DFT results

Compound & Space group & Case & Functional & Remark & Result \\
\hline
bond cleavage in CHNH* yielding HCN* + H* on ε-TaN(101̄1) terminated by N atoms & - & - & harmonic transition-state theory on RPBE//rev-vdW-DF2 & - & log10 of the forward rate constant in s⁻¹ (200 °C) 2.2; log10 of the forward rate constant in s⁻¹ (300 °C) 4.1; log10 of the forward rate constant in s⁻¹ (400 °C) 5.5; log10 of the backward rate constant in s⁻¹ (300 °C, per site at unit coverages) 0.2 \\
O diffusion along the coincidence interface of Mo(110) with Ti-terminated TiN(111) & - & matched at 14:13 surface cells, rotated by 0.8°, TiN strained by 0.2% and -2.7% & RPBE & the same calculation in r2SCAN missed its lab check; an idealized interface & energy of the substitutional O above the most stable state of O there 1.95 eV; energy of the interstitial O above the most stable state of O there 0.00 eV \\
H-passivated InP(001) 2×2 surface & - & reaction InCl(g) → InCl* (adsorption of a growth species), one H on each dimer, 1.39 nm² cell & RPBE//r²SCAN+rVV10 & not checked against measurements & adsorption energy (negative if bound) -0.26 eV \\
the reaction Mo(N(CH3)2)4(NH2)* → Mo(N(CH3)2)3(NH2)* + N(CH3)2* on Mo/N-terminated β-Mo2N(001) & - & - & harmonic transition-state theory on rev-vdW-DF2 & this method missed its lab check on barriers & log10 of the forward rate constant in s⁻¹ (200 °C) 11.0; log10 of the forward rate constant in s⁻¹ (300 °C) 11.3; log10 of the forward rate constant in s⁻¹ (400 °C) 11.5; log10 of the backward rate constant in s⁻¹ (300 °C, per site at unit coverages) 1.2 \\
hexagonal Zn & P6₃/mmc, No. 194 & 1/3[21̄1̄0](0001) slip & LDA on r²SCAN geometries & not checked against measurements & unstable stacking fault energy (relaxed only along the normal) 326 mJ/m² \\
N dangling bond (backed by two Si) near the interface of Si₃N₄ on Si(001) & - & 0.0 Å into the Si from interface 2, total charge +1, reaction: among the atoms of N-H + H in a bond of the channel, a step that breaks Si-H and Si-H and forms Si-Si and N-H & HISS + transition-state theory with a kT/h prefactor & one path at one site in one model; a more direct path may be much lower; the reactants have a lower arrangement; the same calculation in HSE06 missed its lab check & log10 of the zero-point-corrected forward rate per second (at 125 °C) 5.4; log10 of the zero-point-corrected forward rate per second (at 400 °C) 8.7 \\
amorphous phase of InGaZnO₄ & - & reaction In-O + H2O → In-OH + H-O of one molecule with one In-O bond, at one 2.19 Å bond picked as typical, with the attacked In bonded to 6 O, and the leaving O to 4 In at angles of 108°, 112° and 139° to the bond, in the product & r²SCAN+rVV10 & a learned potential made the glass; other bonds change too; the attacked bond doesn't fully break & distance from the attacked In to the leaving O 2.38 Å; distance from the attacked In to the molecule's O 2.19 Å; distance from the molecule's O to the transferred H 2.50 Å; distance from the leaving O to the transferred H 1.00 Å \\
gas-phase dissociation TiCl3(OPh)⁻ → TiCl3 + OPh⁻ & - & - & ωB97M-V//ωB97X-D3(BJ) & not checked against measurements & dissociation energy at 0 K 3.58 eV \\
Si(100)-(2×1) with H-Si-Si-H surface dimers (one H per dimer atom) & - & reaction Si-H* + MoOF4 → Si-F* + MoHOF3, 1.18 nm² cell & optB88-vdW//r²SCAN+rVV10 & r2SCAN+rVV10 missed its lab check on barriers & transition-state energy (relative to the separated reactants) 0.27 eV \\
cubic Ta & Im3̄m, No. 229 & [11̄1]-oriented step edge on the (110) face, unreconstructed, one layer high, from the vicinal (5 4 -1) surface with terraces 12.1 Å wide & LDA on rescaled PBEsol geometries & such dipoles came out smaller than the few measured ones & step dipole moment per period (positive if it lowers the work function) 0.320 D \\
gaseous Ti(NMe2)(OH)3 & - & - & PBE0-D3(BJ) & - & dipole moment 1.40 D; HOMO energy -6.50 eV; calculated HOMO-LUMO gap 5.59 eV; zero-point energy 316.4 kJ/mol; standard entropy at 298 K 442 J/(mol K); harmonic wavenumber of the strongest infrared band 3951 cm-1 \\
interstitial H in amorphous Ga-Zn oxide (Ga:Zn = 2:1) & - & 168-atom sample no. 6, Fermi level at the conduction band minimum, against ½H2 & DD-PBE0 & a learned potential made the glass; not checked against measurements & formation energy at the most stable site (charge +1) 0.31 eV; formation energy at the most stable site (charge -1, counting only the hydride at -1) -0.14 eV \\
cubic Cu & Fm3̄m, No. 225 & Ca substituting for Cu at the (111) coherent twin boundary & PBEsol on r²SCAN geometries & not checked against measurements & segregation energy (on the site nearest the fault plane, negative if bound) -0.036 eV \\
gaseous TeI & - & name: tellurium monoiodide & CCSD(T)//ωB97X-D3(BJ) & not checked against measurements; probably a little low, as the bonds to iodine come out too short & vertical electron affinity 2.22 eV; anion vertical detachment energy 2.34 eV \\
amorphous SiO₂ with 4.1 OH/nm² & - & band of the O-H stretch of weakly hydrogen-bonded OH bonded to Si (the lower in wavenumber of 2 such; one mode per cell) at the reacting site before the step O-H* + O-MoCl4* → (O)2MoCl3* + HCl (earlier: MoCl5 binds at O-H and loses Cl as HCl), 1.5 nm² cell & r²SCAN+rVV10 & such values missed their lab check in r2SCAN+rVV10; one small patch, and a learned potential made the glass & harmonic wavenumber 3585 cm-1; harmonic wavenumber with D in place of H 2611 cm-1 \\
In-Zn-O in the amorphous phase (In:Zn at. ratio 5:1) & - & In atom (with a share of the trapped electrons; neighbours O at 2.14, 2.16, 2.20 and 2.34 Å; nearest metal In at 3.08 Å; 3.84 Å from the defect) at interstitial H (charge -1; as a hydroxyl; nearest metals In at 2.7 Å, In at 2.8 Å, In at 2.8 Å, In at 2.8 Å and In at 2.9 Å) & HSE06 ΔSCF on r²SCAN geometries & not checked against measurements; a learned potential made the glass; metals trap two of the electrons, and in HSE06 such forms are almost never as stable as charge +1; includes a lasting rearrangement of the glass; without the cell's charged background, about 0.2 eV higher per unit of positive charge & core-level In 3d binding-energy shift (relative to its element's mean in the defect-free film) -0.21 eV \\